DFT results

* ZnGeSe2 (space group No. 156): derived from a calculation of masses (PBEsol's bands fitted to HSE06's, with spin-orbit coupling) limited electron m*_DOS (HSE06) 0.39 m0